DFT results

gallium monoarsenide (space group No. 216), H_i at the Ga-terminated core of the Lomer dislocation, Burgers vector 1/2⟨110⟩, line along ⟨110⟩, glide plane (001), core structure: 5/7 ring, one defect per 16.0 Å of line / DFT (r2SCAN) (remark: the crystal between the cell's cores is strongly sheared) / d$_{NN}$(H), bulk, q = +1: 1.54 Å / net charge on the hydrogen atom from Löwdin population analysis, for the bulk defect with total charge +1: -0.03 e